Calculated properties

compound; system; functional; remark; result
F-covered Mo(110) (0.9 F atoms per nm² on the terrace); etch step *MoOF + *F → MoOF2(g) (the Mo is an adatom, and takes F from the terrace), surface unit cell of 1.12 nm²; r²SCAN+rVV10; -; Bader charge of the reacting F at the TS -0.73 e
amorphous HfF4; ligand transfer F* + SiHCl(CH3)2 → Cl* + SiHF(CH3)2, which hands Cl to a top Hf atom (originally bonded to 6 F), surface unit cell of 1.39 nm²; r²SCAN+rVV10; one site of one small amorphous model; "Bader charge of the reacting F at the TS -0.79 e; Bader charge of the reacting Hf at the TS 2.86 e; Bader charge of the reacting Si at the TS 2.89 e; Bader charge of the reacting Cl at the TS -0.66 e"
fluorinated wurtzite ZnO(10-10) with 11.9 F/nm²; ligand transfer F* + SiCl(CH3)3 → Cl* + SiF(CH3)3, which hands Cl to a top Zn atom (originally bonded to 4 F and 1 O), surface unit cell of 1.34 nm²; r²SCAN+rVV10; the surface is metastable, as it has a lower form; "Bader charge of the reacting F at the TS -0.84 e; Bader charge of the reacting Si at the TS 2.92 e; Bader charge of the reacting Cl at the TS -0.65 e"
amorphous Al2O3 with 7.2×10¹⁴ OH/cm²; "reaction O-H* + MoOF4 → O-MoOF3* + HF at a full inhibitor layer of acetylacetone (enol) (bound by Hacac + OH* → C5H7O2* + H2O; 3.6 per nm²), 1.11 nm² surface unit cell"; r²SCAN+rVV10; "one patch of a glass that a learned potential made; the slab has a lower form"; net Bader charge of the reacting F atom at the TS -0.75 e
Cu (111) surface, no adsorbates; etch step HF(g) → F (on 3 Cu) + H (on 3 Cu) (HF breaking its H-F bond), surface unit cell of 0.88 nm²; r²SCAN+rVV10; -; "Bader charge of the reacting F at the TS -0.67 e; Bader charge of the reacting H at the TS 0.14 e"
F-covered Ru(0001) (1.0 F atoms per nm² on the terrace); etch step *RuO2 + *F → RuO2F(g) (the Ru is an adatom, and takes F from the terrace), surface unit cell of 1.01 nm²; r²SCAN+rVV10; a structure isn't fully relaxed; Bader charge of the reacting F at the TS -0.66 e
F-covered Pt(111) (8.4 F atoms per nm² on the terrace); etch step *PtF4 + *F → PtF5(g) (the Pt is an adatom, and takes F from the terrace), surface unit cell of 1.07 nm²; r²SCAN+rVV10; its electronic state is in doubt; Bader charge of the reacting F at the TS -0.53 e
α-AlF3(01-12) at the pentacoordinated surface site; ligand transfer F* + Sn(acac)2 → acac* + SnF(acac), which hands acac to a top Al atom (originally bonded to 5 F), surface unit cell of 1.92 nm²; r²SCAN+rVV10; "the saddle covers only a later part of the step; the saddle may be that of another motion"; "Bader charge of the reacting F at the TS -0.85 e; Bader charge of the reacting Sn at the TS 1.51 e"
NiAl(110) at a terrace F density of 1.1 per nm²; etch step *Al + *F → AlF(g) (the Al is an adatom, and takes F from the terrace), surface unit cell of 0.92 nm²; r²SCAN+rVV10; -; Bader charge of the reacting F at the TS -0.92 e
(010) YF3; ligand transfer F* + Hhfac → hfac* + HF, which hands hfac to a top Y atom (originally bonded to 8 F), surface unit cell of 1.66 nm²; r²SCAN+rVV10; -; "Bader charge of the reacting F at the TS -0.78 e; Bader charge of the reacting H at the TS 0.76 e"
W(110) with 0.9 F per nm² on its terrace; etch step *WOF3 + *F → WOF4(g) (the W is an adatom, and takes F from the terrace), 1.13 nm² cell; r²SCAN+rVV10; -; Bader charge of the reacting F at the TS -0.71 e
fluorinated β-Ga2O3(010) with 11.6 F/nm²; ligand transfer F* + AlCl(CH3)2 → CH3* + AlFCl(CH3), which hands CH3 to a top Ga atom (originally bonded to 3 F and 2 O), surface unit cell of 1.37 nm²; r²SCAN+rVV10; "the saddle covers only a later part of the step; the saddle may be that of another motion; the surface is metastable, as it has a lower form"; "Bader charge of the reacting F at the TS -0.75 e; Bader charge of the reacting Al at the TS 2.50 e; Bader charge of the reacting C at the TS -0.36 e"
Ag(111) with 3.5 F per nm² on its terrace; etch step *AgF + *F → AgF2(g) (the Ag is an adatom, and takes F from the terrace), 1.15 nm² cell; r²SCAN+rVV10; -; Bader charge of the reacting F at the TS -0.73 e
F-covered Rh(111) (1.0 F atoms per nm² on the terrace); etch step *RhF2 + *F → RhF3(g) (the Rh is an adatom, and takes F from the terrace), surface unit cell of 0.99 nm²; r²SCAN+rVV10; r2SCAN+rVV10's magnetism here may be an artefact; Bader charge of the reacting F at the TS -0.65 e